DFT results

formula  symmetry  system  functional  result
orthorhombic Rh-Co-Ni-Al compound RhCoNi4Al6  Pmm2  neutral V_{Ni} (site 4 of 4), 24 atoms/cell  HSE  density of electronic states g(E) within roughly 0.4 eV on either side of the Fermi level 0.237 states/eV per atom; spin polarization near the Fermi level 8.00 %; highest spin magnetic moment among all atomic sites 1.457 μB
tetragonal GeSiC  I-4m2  Ga_{Si}, 1 of 10 replaced  r2SCAN+SOC  density of electronic states g(E) within roughly 0.4 eV on either side of the Fermi level 0.102 states/eV per atom